First-principles data

B at the Σ5 (310)[001] symmetric tilt grain boundary in bcc Mo, one solute atom per 0.78 nm²
functional: RPBE
remark: the same calculation in r2SCAN missed its lab check
min E$_{seg}$ vs. interstitial solute in bulk Mo (E$_{seg}$ < 0: segregation favored): -3.13 eV